## c-Si, Se-B pair (Se_Si–B_Si), charge 0, spin 1/2, about Cs symmetry, nucleus: Si with 4 Si at 2.36 Å, 5.85 Å from the atom with the most spin, mean of 4 alike
PBEsol on HSE06 geometries results
remark: probably depends on the cell's size; the isotropic part lacks core polarization
isotropic ²⁹Si hyperfine coupling a: -15.4 MHz
axial ²⁹Si hyperfine coupling b (A∥ = a + 2b): -0.36 MHz

## zinc-blende GaP [F-43m], Mg on Ga's site next to interstitial H, charge -1, spin 1/2, about Cs symmetry, nucleus: Mg with 1 H at 2.13 Å and 4 P at 2.44 to 2.49 Å, part of the defect, 3.92 Å from the atom with the most spin
PBEsol on HSE06 geometries results
remark: this charge is never the stable one
quadrupole coupling eQVzz/h of ²⁵Mg: 5.86 MHz
net spin on the atom (in its Voronoi cell): 0.029 electrons

## OH-terminated α-cristobalite SiO2(101) with 4.9 single Si-OH groups per nm², band of the antisymmetric C-H stretch of CH3 bonded to two Al (the higher in wavenumber of 2 such; one mode per cell) at the reacting site after the step O-SiMe3* + Al2Me6 → O-Al2Me5* + SiMe4 (earlier: SiMe3(NMe2) binds at O-H and loses NMe2 as HNMe2), lateral cell size 1.6 nm²
r2SCAN+rVV10 results
remark: such values missed their lab check in r2SCAN+rVV10; the product may have lower forms
harmonic wavenumber: 3136 cm-1
anharmonic wavenumber (Morse estimate): 3010 cm-1
harmonic wavenumber with D in place of H: 2327 cm-1

## an As vacancy with added 2 F near the interface of Al2O3 on Ga-terminated GaAs(001), 1.7 Å into the GaAs from interface 1, the upper cation-terminated (001) face of GaAs against Al2O3
HISS results
remark: one site in one model; the defect moves or rebonds away from this site; includes a wider rearrangement of the stack; a lower state of another sort isn't counted; not checked against measurements
binding energy (positive if bound) relative to 2 free F atoms (charge +1 before and after): 10.02 eV
binding energy (positive if bound) relative to 2 free F atoms (Fermi level at the VBM of GaAs): 10.02 eV
binding energy (positive if bound) relative to 2 free F atoms (Fermi level at mid-gap of GaAs): 10.02 eV